DFT results

SevenNet-0 (machine-learned potential) predicts that CoAg₂CuIn₂ (#156) has a C11 of 111.5 GPa, a C12 of 92.50 GPa, a C13 of 72.30 GPa, a C33 of 130.2 GPa and a C44 of 4.58 GPa.
rVV10 predicts that C₇H₁₃Cl₂N (#19) (at 1 GPa) (remark: without LO-TO splitting) has a highest-frequency Γ mode without LO–TO splitting of 3062 1/cm.
PBEsol predicts that Sc₃CrN₄ (#13) has a highest spin moment of any atom of 2.317 μB.
RPA@PBEsol gives CrCu₂ZnN (#123) (remark: doubtful: it includes the strain energy of another functional's geometry) an E_form of 0.14 eV atom⁻¹.
r2SCAN predicts that Al₄B₃N₃As₄ (#160) has a density of states N(E) averaged over approximately EF ± 0.4 eV of 0.193 states/eV per atom.
MACE-MPA-0 (machine-learned potential) predicts that ScZr2Au3Al3 (Amm2) (+2% biaxial strain in the (001) plane, other dimensions held) has a strain energy per atom of 12.19 meV/atom and a direction-averaged in-plane stress σip (positive for tension) of 4.930 GPa.
HSE06 predicts that Sn2CdS3 (Cmmm) (Amm2 order) has a density of states N(E) averaged over approximately EF ± 0.4 eV of 0.084 states/eV per atom.
HSE06 predicts that Au₃BiTe₄ (#139) (in the In₃BiTe₄ lattice) has a calculated Eg of 0.00 eV.